DFT results

crystal, space group, system, method, result
PdCo₂Fe₃, "P4/mmm, tetragonal", "Pt substituting for Fe (Pt_Fe) (site 3 of 3), with 16.7% platinum", r2SCAN, DOS near EF (about ±0.4 eV) 0.577 states/eV per atom; spin polarization near EF -57.08 %; net spin magnetization integrated over the cell 23.09 μ_B; maximum local spin moment 3.085 μ_B
Mg4LaGa3, P4/mmm, "neutral Ga vacancy (9-fold site), 32-atom cell", r2SCAN, DOS near EF (about ±0.4 eV) 0.371 states/eV per atom
Ti5Sn3, P63/mcm, "Zr substituting for Ti (15-fold site), 1 in 20", HISS, DOS near EF (about ±0.4 eV) 0.447 states/eV per atom
Nb₃TiC₂Sn₂, "P3m1, trigonal", -, rev-vdW-DF2, DOS near EF (about ±0.4 eV) 0.526 states/eV per atom
RhNb₃, "Pm3̄n, cubic", -, r2SCAN, DOS near EF (about ±0.4 eV) 0.821 states/eV per atom
VTaMo2O10, P4mm, "W substituting for Mo, 1 in 4", PBEsol, DOS near EF (about ±0.4 eV) 0.267 states/eV per atom; spin polarization near EF -4.84 %; net spin magnetization integrated over the cell 1.397 μ_B; maximum local spin moment 0.484 μ_B
Sc2SbO2, I4/mmm, "Mo substituting for Sb, 1 in 5", r2SCAN, DOS near EF (about ±0.4 eV) 0.177 states/eV per atom; spin polarization near EF 21.90 %; net spin magnetization integrated over the cell 2.127 μ_B; maximum local spin moment 1.854 μ_B
Al₅In₃P₆Sb₂, "Cm, monoclinic", "neutral Al vacancy (V_Al) (site 5 of 5), 48-atom simulation cell", r2SCAN+D4+SOC, DOS near EF (about ±0.4 eV) 0.184 states/eV per atom
CaCu4P2, R-3m, "Si substituting for P, 1 in 8", MS-PBEl, DOS near EF (about ±0.4 eV) 0.222 states/eV per atom
LaIrPtGa2, Cmme, -, PBEsol, DOS near EF (about ±0.4 eV) 0.518 states/eV per atom
infinite-layer CuSrO₂, -, "Ca substituting for Sr (Ca_Sr), site fraction 1/8", optB88-vdW, DOS near EF (about ±0.4 eV) 0.195 states/eV per atom
cubic titanium monocarbide, -, "S substituting for C (S_C), site fraction 1/27", PBEsol, DOS near EF (about ±0.4 eV) 0.193 states/eV per atom